First-principles data

r2SCAN+rVV10 run on BaSiF6 (R-3) finished: theoretical E_gap = 9.05 eV